First-principles data

We ran r²SCAN-L on W2GaC (tungsten gallium carbide) (#166) and found that its atomic volume is 13.2 Å³/atom.
When LaCr2Si2 (lanthanum chromium silicide) (#139) (under uniaxial strain of +1.6% in the [110] direction) is calculated with PBEsol, the lattice parameter a is 4.047 Å, the c-axis length is 10.61 Å, the D_calc is 5.715 g cm⁻³, the mean nearest-neighbour (NN) spacing is 2.580 Å, the shortest La nearest-neighbour distance is 3.110 Å and the maximum first-shell bond length around lanthanum is 3.337 Å.